First-principles data

Within HSE06 ΔSCF on r²SCAN geometries, Li in an interstitial position paired with a Be atom occupying a Ga lattice site in hexagonal GaN (charge 0, atom: Li with 5 N at 1.88 to 2.29 Å, 1 Be at 2.10 Å and 5 Ga at 2.27 to 2.61 Å, part of the defect) (remark: such values missed their lab check, which had only other elements) is found to have a core-level Li 1s binding-energy shift (relative to Li on Ga's site at charge -2) of 3.30 eV.